{"compound": "Na4Y3ScO8", "space_group": "R-3m", "method": "r2SCAN", "mh (∥ ab) [m0]": 2.8, "hole effective mass along [001] [m0]": 4.0}
{"compound": "AsOCl", "space_group": "#5", "method": "r2SCAN+rVV10", "mh* along b [m0]": 0.97, "effective mass of holes at 14° to the a-axis [m0]": 1.1, "mh* (14° from c*) [m0]": 5.0}
{"compound": "RbAm(CO₃)₂", "space_group": "#15", "method": "r2SCAN", "mh* along b [m0]": 3.9, "effective mass of holes at 5° to the a-axis [m0]": 5.5, "mh* (5° from c*) [m0]": 46}
{"compound": "Ca₃MgTe₄", "space_group": "#123", "method": "r2SCAN+rVV10", "mh (∥ ab) [m0]": 0.61, "hole effective mass along [001] [m0]": 0.69}
{"compound": "LiPbCrCl₆", "space_group": "#163", "method": "r2SCAN+U", "mh (∥ ab) [m0]": 1.0, "hole effective mass along [001] [m0]": 0.78}
{"compound": "RbTl2MoF6", "space_group": "P21/c", "method": "r2SCAN+U", "mh* along b [m0]": 17, "mh* (12° from c*) [m0]": 32, "effective mass of holes at 12° to the a-axis [m0]": 48}
{"compound": "Na2ThGeS4", "space_group": "P2/m", "method": "r2SCAN", "effective mass of holes at 5° to the a-axis [m0]": 0.29, "mh* along b [m0]": 1.9, "mh* (5° from c*) [m0]": 2.1}
{"compound": "KNa₂Pu₂O₇", "space_group": "#63", "method": "r2SCAN", "hole eff. mass (a direction) [m0]": 2.2, "hole effective mass along [001] [m0]": 6.2, "mh* along b [m0]": 23}
{"compound": "BaCaAsCl", "space_group": "#160", "method": "r2SCAN+rVV10", "mh (∥ ab) [m0]": 2.4, "hole effective mass along [001] [m0]": 4.5}
{"compound": "ZnBeI4", "space_group": "I222", "method": "r2SCAN+rVV10", "mh* along b [m0]": 0.88, "hole effective mass along [001] [m0]": 1.0, "hole eff. mass (a direction) [m0]": 1.9}
{"compound": "K₃V₂MoO₈", "space_group": "#164", "method": "r2SCAN+U", "mh (∥ ab) [m0]": 1.8}
{"compound": "Sr₃MnSnO₇", "space_group": "#107", "method": "r2SCAN+U", "mh (∥ ab) [m0]": 4.2, "hole effective mass along [001] [m0]": 2.0}
{"compound": "Cs2Mn(CO3)2", "space_group": "R-3m", "method": "r2SCAN+U", "mh (∥ ab) [m0]": 1.6}
{"compound": "Ca₂AgBiSe₄", "space_group": "#10", "method": "r2SCAN+rVV10", "mh* along b [m0]": 0.29, "m*h (7° off [101]) [m0]": 0.66, "m*h (7° off [101̄]) [m0]": 8.7}
{"compound": "Ag₂MnF₅", "space_group": "#15", "method": "r2SCAN+U", "hole effective mass along [001] [m0]": 4.9, "mh* along b [m0]": 13, "hole effective mass perpendicular to the bc plane [m0]": 36}
{"compound": "KTi₂V₃O₁₂", "space_group": "#167", "method": "r2SCAN", "mh (∥ ab) [m0]": 2.0, "hole effective mass along [001] [m0]": 3.7}